Calculated properties

Compound & Symmetry & Case & Theory & Phonon frequency ω of the strongest Raman-active mode with 275 < ω < 335 cm⁻¹ [cm-1] & dS/dΩ of the strongest Raman line within 275–335 cm⁻¹ [10⁻⁹ per cm and steradian] & Differential Raman cross-section per unit volume summed over all non-LO lines between 275 and 335 cm⁻¹ [10⁻⁹ per cm and steradian] & Raman peak area ratio A(strongest, 275–335 cm⁻¹)/A(total above 50 cm⁻¹) for non-LO modes [%] & Maximum zone-center phonon frequency without the nonanalytic correction [cm-1] \\
\hline
NaLiNb2O6 & R3 & window: 275 335 & r2SCAN+rVV10 & 287 & 148.1 & 267.7 & 2 & 908 \\